At the rev-vdW-DF2 level, the band of the symmetric C-H stretch of CH3 bonded to Si (one mode per cell) at the reacting site after the step SiMe3* → SiMe2* + Me* (earlier: SiMe3(NMe2) dissociates at its bond to NMe2) on bare Ru(0001) (1.0 nm² cell) (remark: not checked against measurements; the product may have lower forms) shows an infrared intensity (per cell, field normal to the surface) of 5.5 km/mol.

According to B2GP-PLYP-D3(BJ)//ωB97X-D3(BJ), the gas-phase ion-pair formation e⁻ + LaH(OiPr)2 → La(OiPr)2⁺ + H⁻ + e⁻ (remark: not checked against measurements) has a thermochemical threshold energy at 0 K of 6.85 eV.

At the PW6B95-D3(BJ)//ωB97X-D3(BJ) level, SiH3N(CH3)2 + PH3 → CH3N(CH3)SiH2PH2 + H2 (gas-phase protonolysis) shows a reaction enthalpy at 298 K of -14.1 kJ/mol.

According to r2SCAN ΔSCF on HSE06 geometries, an O atom (bonded to 2 Ga at 1.85 Å and 1 Zn at 1.92 Å; 2.8 Å from the defect's centre; 1.4 Å into the amorphous InGa3Zn2O8 from the interface) at interstitial O (charge -2; 0.8 Å into the amorphous InGa3Zn2O8 from the interface) in a stack of amorphous Al2O3 on amorphous InGa3Zn2O8 (remark: atoms' shifts narrowly missed their lab check; one small model of the interface; includes a wider rearrangement of the stack; atoms move off their sites) has a core-level O 1s binding-energy shift (relative to the same atom without the defect) of -0.48 eV.

According to r2SCAN on HSE06 geometries, the complex formed by substitutional Mn on the Ga site and a N self-interstitial in hexagonal GaN (charge -1, spin 2, about Cs symmetry, nucleus: Ga with 5 N at 1.93 to 2.03 Å, 3.16 Å from the atom with the most spin) has a quadrupole coupling eQVzz/h of ⁶⁹Ga of 27.1 MHz and a net spin on the atom (in its Voronoi cell) of 0.011 electrons.

According to HSE, an O vacancy holding one H (charge 0; as H on metal; the missing O was bonded to 2 In and 2 Ga; nearest metals In at 1.8 Å, Ga at 2.1 Å, In at 2.5 Å, Ga at 2.9 Å and In at 3.0 Å) in amorphous InGaO_x (In/Ga = 2/1) (remark: not checked against measurements; a learned potential made the glass; a separate and much higher structure than the next lower charge's; it may ionize in a larger cell) has an energy relative to the mean of the two neighbouring charge states (positive if this form is never stable) of 2.88 eV.

At the r2SCAN on r2SCAN+rVV10 geometries level, a Cl atom (in Cl3Zr; bonded to Zr; accepting an H bond from O) of the adsorbed product of the step O-H* + ZrCl4 → O-ZrCl3* + HCl on hydroxylated β-Ga2O3(010) (5.8 terminal OH/nm², 5.8 bridging OH/nm²) (0.73 nm⁻² coverage) (remark: the product may have lower forms) shows a Bader charge of Cl (ground state) of -0.68 e, a Bader charge of Cl (with the core hole, counting its charge) of 0.02 e and an adsorbate's gain of Bader electrons with the core hole (which overstates the charge transfer) of 0.22.

According to LAK on r2SCAN geometries, a Ga atom (bonded to 5 O at 1.82 to 2.16 Å) in amorphous 5:1:6 indium-gallium-zinc oxide (no defects, quench #6) (remark: such values missed their lab check; a learned potential made the glass) has a quadrupole coupling C_Q of ⁷¹Ga of 17.1 MHz.

According to r²SCAN, interstitial H near the pseudomorphic In0.5Ga0.5As/InP(001) interface (3.4 Å into the InP from interface 1, bonded to 1 P at charge +1, bonded to 1 In at charge -1, Fermi level at the VBM of In0.5Ga0.5As, against H2 molecules) (remark: one site in one model; its depth differs with its charge; not checked against measurements) has a formation energy (charge +1) of 0.79 eV and a formation energy (charge -1) of 1.97 eV.

According to LAK on r2SCAN geometries, GaN (P63mc) with P on 6.25% of the N sites (2.7×10²¹ cm⁻³) (periodic array of neutral dopants, at the undoped r2SCAN lattice, no spin-orbit coupling) (remark: not checked against measurements; the valence band edge is ill-defined) has a calculated mean energy of the impurity band in the gap (above the valence band edge) of 0.29 eV, a calculated bottom of the impurity band in the gap (above the valence band edge) of -0.29 eV, a calculated top of the impurity band in the gap (above the valence band edge) of 0.77 eV, a filling of the impurity band in the gap of 100 %, a share on P of the impurity band in the gap of 28 % and a share on P's neighbors of the impurity band in the gap of 24 %.

At the r2SCAN+rVV10 with HSE06 band edges level, vanadium (V, which isn't a vacancy) on Bi's site in rhombohedral Bi2Se3 (space group R-3m) (remark: spin-orbit coupling matters here, and is left out; less sure for a partly filled d or f shell; a charge may not be stable; this method missed its lab check) shows a transition level above valence band (+1/0) of 0.10 eV and a transition level below conduction band (+1/0) of 0.71 eV.

At the HSE level, P on Si's site with added H near the interface of HfO2/SiO2 on Si0.75Ge0.25(001) strained to Si (7.3 Å into the Si0.75Ge0.25 from interface 1, the upper (001) face of Si0.75Ge0.25 against SiO2) (remark: one site in one model) shows a net spin moment (charge state +1) of 1 μB and a largest Hirshfeld spin of one atom, on P (charge state +1) of 0.33 μB.

At the rev-vdW-DF2//r2SCAN+rVV10 level, the reaction O-SnBr3* + H2O → O-SnBr2(OH)* + HBr (co-reactant's ligand exchange; following O-H* + SnBr4 → O-SnBr3* + HBr; the grafted Sn is bonded to one O and one OH of the surface) on bixbyite-structure In2O3(111) surface hydroxylated with 3.4 bridge-bonded OH per nm² (1.78 nm² simulation cell) (remark: r2SCAN+rVV10 missed its lab check on barriers; a higher saddle may lie on the way; a lower path may exist; the barrier may be largely the molecule's release from another site) shows an activation barrier (from the adsorbed state) of 1.43 eV, a transition-state energy (relative to the separated reactants) of 0.49 eV, a reverse barrier (from the adsorbed products) of 0.09 eV and an overall barrier (largest rise from any state to a later one, desorption included) of 1.61 eV.

At the HSE06 (relaxed in HSE06) level, substitutional Cl at the O site in amorphous InGaZnO4 quenched at 270 K/ps (where the host O had one 1.82 Å bond to Ga and two bonds to In of 2.14 and 2.32 Å) (remark: a learned potential made the glass; not checked against measurements; one site in one model; includes a lasting rearrangement of the glass) shows a Fermi level, counted upwards from the conduction band minimum, at which the ion takes two electrons and parts into a neutral O vacancy and a distant ion (charge +1) of 0.35 eV.

At the r2SCAN ΔSCF on r2SCAN+rVV10 geometries level, a surface O atom (bonded to H and Zn, and to Sn of the adsorbate; 0.7 Å above the adsorbate-free surface's top heavy atom) beside the adsorbed product of the step O-H* + SnI4 → O-SnI3* + HI on ZnO(0001) (wurtzite, hydroxylated, 5.6 bridging OH/nm²) (0.92 nm⁻² coverage) (remark: its lab check passed, but had no case like this; the slab has an unscreened polarization field; the slab's own field lowers the top's lines by roughly 0.2 eV against the substrate's; the product may have lower forms) shows a core-level O 1s binding energy (from the vacuum level of the adsorbate-free surface, calibrated to one measured line) of 535.54 eV, a core-level O 1s binding-energy shift (relative to the substrate's own line) of 2.27 eV and an initial-state part of the O 1s shift (relative to the substrate's own line) of 1.53 eV.

At the r²SCAN level, an interstitial Br atom in alpha-CaF2 (at the lowest point of the migration energy curve) (remark: not checked against measurements) shows a relaxation volume (charge -1, Fermi level at the valence band top) of 38.3 Å³ and a relaxation volume (charge -1, Fermi level at the conduction band bottom) of 27.6 Å³.